Calculated properties

compound  symmetry  theory  volume [Å³/atom]
AgHg2BSe2S2  Pmn21  BEEF-vdW  23.8